Calculated properties

RuB2 [Pmmn], +1% biaxial strain in the (100) plane, other dimensions held | HSE06 | softest optical mode frequency at q = 0 (negative if unstable): 149.2 cm^-1
monoclinic CdSr2O2Br2 [C2/m] | PBEsol (remark: without LO-TO splitting) | highest phonon wavenumber at q = 0 (without LO–TO splitting): 565 cm^-1
trigonal HfZnN2 [P3m1], under 10 GPa pressure | QSGW | calculated E_gap: 3.75 eV
orthorhombic GaY2Si2 [Immm] | r2SCAN+D3(BJ)-ATM | average DOS within approximately ±0.2 eV of the Fermi level: 0.453 states/eV per atom
ZnAg3 [Pm-3m] | MS2 | formation energy: -0.03 eV per atom
monoclinic Al2GaIn2N5 [Cm] | PBEsol (remark: doubtful) | direction-averaged optical dielectric constant: 6.240 | isotropically averaged refractive index n(λ → ∞): 2.498
cubic Pt3W [Pm-3m] | AM05 | mean atomic volume: 15.0 A^3/atom
monoclinic AlGa3PN3 [Pm], +1.6% [100] uniaxial strain | HSE06 | mean atomic volume: 13.2 A^3/atom
tetragonal Cu2Cr3 [I4/mmm], under 4 GPa pressure | PBEsol (remark: doubtful; without LO-TO splitting) | highest phonon wavenumber at q = 0 (without LO–TO splitting): 307 cm^-1
trigonal Ca2SrAs2 [P-3m1], biaxially strained by +2.4% in the (0001) plane, cell otherwise fixed | r2SCAN+D3(BJ)-ATM | static relative permittivity: 13.9
orthorhombic GaB4P4Sb [Imm2] | PET-MAD-S 1.6 (machine-learned potential) (remark: without LO-TO splitting) | highest phonon wavenumber at q = 0 (without LO–TO splitting): 752 cm^-1
cubic BiInY6CO [F-43m] | HSE12 | B0: 84 GPa